DFT results

Calculations on WCl$_{5}$ adsorbed on Si-terminated tetragonal WSi$_{2}$(112) precovered with 3.2 N(CH$_{3}$)$_{2}$ per nm² (1.24 nm² cell) with rev-vdW-DF2 yield a shortest bond from adsorbate W to surface Si of 2.55 Å, a shortest bond from adsorbate Cl to surface Si of 2.21 Å and a longest W-Cl bond length within the adsorbate of 2.68 Å.